First-principles data

hexagonal magnesium hafnium carbide MgHf2C (space group P63/mmc) by r2SCAN → unit-cell edge length a 3.279 Å, lattice parameter c 15.66 Å
LiCu3MnS4 (space group P-43m) by OFR2 → density of states N(E) averaged over approximately E_F ± 0.4 eV 0.438 states/eV per atom, degree of spin polarisation around E_F 93.59 %, largest local spin magnetic moment μ_spin 2.988 μB
V2MnBr6 (space group C2/m), sheet, 1 layer by LDA (remark: not the ground state) → ionization energy 4.65 eV
tetragonal Ga4Sb2SnTe (space group I-42m) by HSEsol → calculated width of the largest electronic gap close to E_F 0.799 eV, calculated HOMO-LUMO gap 0.799 eV
tetragonal intermetallic YCo2Ga2(100) surface (space group P4/nmm), slab thickness = 6.0 Å by HSE06 → density of states N(E) averaged over approximately E_F ± 0.2 eV 0.466 states/eV per atom
monoclinic vanadium tin sulfide VSnS4(001) surface (space group P21/c), slab thickness = 6.2 Å by vdW-DF-cx → largest local spin magnetic moment μ_spin 0.937 μB
tetragonal intermetallic MoIr2Co(100) surface (space group I4/mmm), slab thickness = 5.7 Å by SevenNet-0 (machine-learned potential) → surface energy σ 2.71 J m⁻²
hexagonal As4Ca3P2Sr3 (space group P-62m), Sn_P center, on 1 of 6 sublattice sites by DSH → largest local spin magnetic moment μ_spin 0.190 μB
tetragonal intermetallic TiV3Rh4 (space group I4/mmm) by MACE-MPA-0 (machine-learned potential) → cell volume per atom 14.0 Å3/atom
hexagonal ErH3O3 (space group P63/m) by optPBE-vdW (remark: not the ground state) → magnetic moment per atom 0.43 μ_B/atom
tetragonal Fe2GePY(100) surface (space group I4mm), slab thickness = 7.7 Å by HSE06 → magnetic moment per atom 1.00 μ_B/atom
orthorhombic intermetallic BaCd2(110) surface (space group Imma), slab thickness = 6.6 Å by r2SCAN+rVV10+SOC → density of states N(E) averaged over approximately E_F ± 0.2 eV 0.825 states/eV per atom
cubic intermetallic TaWCr2(110) surface (space group Fm-3m), slab thickness = 8.6 Å by HSE03+SOC → electron work function 4.88 eV
hexagonal zirconium niobium nitride ZrNb5N6 (space group P-6m2), O_N center (site 1 of 3), on 1 of 24 sublattice sites by r2SCAN → energy of substitution -1.30 eV
orthorhombic intermetallic TaCu2Co3Al3 (space group Amm2) by MACE-MPA-0 (machine-learned potential) → isotropic shear modulus μ (Hill approximation) 53.40 GPa, Hill-averaged Young's modulus 142.6 GPa, maximum zone-centre phonon frequency ω_max of the modelled cell 338.0 1/cm, ν_H 0.335, polycrystalline longitudinal elastic wave velocity v_l 5.174 km/s, transverse elastic wave velocity in the polycrystal 2.578 km/s
chalcopyrite CdSnAs2 (space group I-42d), Ru substituting for Cd, 1 in 8 by MS-PBEl (remark: doubtful: it includes the strain energy of another functional's geometry) → energy of substitution 1.18 eV